Simulation summary

When a sheet of TaWS3Se (-2% uniaxial strain in its plane, at right angles to a shortest lattice vector) is calculated with RPBE, the density of states within about 0.2 eV of the Fermi energy is 0.500 states/eV per atom.
We ran HSE06 on ordered Cd0.75Mg0.25S0.5Se0.5 [P3m1] and found that its computed band gap E_g is 2.0 eV.